First-principles data

[HSE06] nitrogen-on-oxygen substitutional defect in amorphous indium-gallium-zinc oxide (In:Ga:Zn molar ratio of 5:1:6), at the oxygen site with four zinc nearest neighbours at 1.91, 1.93, 1.94 and 1.98 Å prior to defect formation (remark: a learned potential made the glass; not checked against measurements, and a related check on crystals missed; a single hole may be bound too weakly; one site in one model): effective U of the defect = 0.32 eV
[r2SCAN+rVV10] rock-salt Zn0.67Mg0.33O with 4.17% Y substitution and 2.08% compensating cation vacancies (both per cation site), zero stress, one Zn29Mg16Y2O48 special quasirandom structure (SQS): Q_Bader(Zn), mean = 1.32 e, Q_Bader(Mg), mean = 1.75 e, Q_Bader(Y), mean = 2.16 e, Q_Bader(O), mean = -1.47 e
[LAK on r2SCAN geometries] a-InGaZnO (In:Ga:Zn = 3:2:1), O atom (neighbours Ga at 1.82 Å (which has 3 O), Ga at 1.89 Å (4 O), In at 2.12 Å (6 O); 3.03 Å from the defect) at an O vacancy (charge +1; the missing O was bonded to 1 In and 2 Ga; nearest metals In at 2.1 Å, Ga at 2.2 Å, Ga at 2.4 Å, Ga at 3.2 Å and In at 3.8 Å) (remark: a learned potential made the glass; this form is never the stable one in HSE06): s-projected atomic spin population (PAW sphere) = 0.008 electrons, spin-up minus spin-down p occupancy of the atom's PAW sphere = 0.059 electrons
[r²SCAN] Rh self-diffusion along the coincidence interface of Rh(111) with Al-terminated α-Al2O3(0001), 3:1 surface unit cells, twist angle 30°, in-plane strain in Al2O3 of -2.2% and -2.2% (remark: this method missed its lab check; an idealized interface; the cell's two interfaces act on each other across the thin layer): sum of migration energy along [-101] and any defect formation energy = 2.67 eV, sum of migration energy along [1-21] and any defect formation energy = 2.67 eV, activation energy in the easiest direction minus the bulk value = -1.04 eV
[rev-vdW-DF2] the reaction 2 TaI5(g) + 11 Al(CH3)3(g) → Ta2Al(s) + 10 Al(CH3)2I(g) + 13 CH3(g) (remark: this method missed its lab check, putting depositions too far uphill): electronic energy change of the reaction, ΔE = 18.59 eV, Gibbs free energy change at 200 °C for gaseous reactants and products each at 1 bar = 10.60 eV, Gibbs free energy change at 300 °C for gaseous reactants and products each at 1 bar = 9.16 eV, Gibbs free energy change at 400 °C for gaseous reactants and products each at 1 bar = 7.73 eV
[r2SCAN+rVV10//rev-vdW-DF2] the reaction Hf(NH2)I2* → Hf(NH)I2* + H* on Hf/N-terminated HfN(100) (remark: this method puts whole depositions too far uphill; the program warned about an electronic state): reaction energy for separately adsorbed reactants and products = -0.59 eV
[LAK on r2SCAN geometries] GaN (P63mc) with Sn on 6.25% of the Ga sites (2.7×10²¹ cm⁻³), periodic array of neutral dopants, at the undoped r2SCAN lattice, no spin-orbit coupling (remark: not checked against measurements; the Fermi level is uncertain): Fermi level position above the CBM = 1.693 eV
[LAK on r2SCAN geometries] a-InGaZnO (In:Ga:Zn = 10:1:1), O atom (bonded to 4 In at 2.18 to 2.26 Å), defect-free, melt-quenched sample 2 (remark: such values missed their lab check; a learned potential made the glass): ¹⁷O QCC (C_Q) = 2.90 MHz